## Y3Mg3CuZnGa [No. 174]
r²SCAN results
number of electrons in occupied 4s states per Ga atom: 1.3
E_F-referenced center of mass of the occupied Ga 4s partial DOS: -6.11 eV
number of electrons in occupied 4p states per Ga atom: 3.1
E_F-referenced center of mass of the occupied Ga 4p partial DOS: -1.50 eV